Q: What does DFT (r2SCAN) give for orthorhombic BaCaTi2O6 [Amm2]?
A: The energy of formation is -3.40 eV per atom.